Q: What does DFT-r2SCAN give for MnS2 [Pa-3]?
A: The net spin moment is 0.33 μ_B/atom.